First-principles data

With DFT-r2SCAN, we obtain for Rb$_6$CaI$_8$ (R$\bar{3}$) a r²SCAN bandgap excluding SOC of 4.37 eV. With DFT-r2SCAN, we obtain for PbYGaCl$_6$ (P4$_2$nm) a r²SCAN bandgap excluding SOC of 3.53 eV. With DFT-r2SCAN, we obtain for BNH$_2$Br$_2$ (Cmc2$_1$) a r²SCAN bandgap excluding SOC of 5.32 eV. Calculations on Na2LiGaP2 (Cmce) with DFT-r2SCAN yield a r²SCAN bandgap excluding SOC of 1.91 eV. With DFT-r2SCAN, we obtain for Li2AtBr (P3m1) a r²SCAN bandgap excluding SOC of 3.77 eV. With DFT-r2SCAN, we obtain for FrI2F (P4/mmm) a r²SCAN bandgap excluding SOC of 1.47 eV. Calculations on Na$_4$Rh$_3$IrS$_8$ (R$\bar{3}$m) with DFT-r2SCAN yield a r²SCAN bandgap excluding SOC of 1.04 eV. With DFT-r2SCAN, we obtain for CsRbHfF6 (P-31c) a r²SCAN bandgap excluding SOC of 7.50 eV.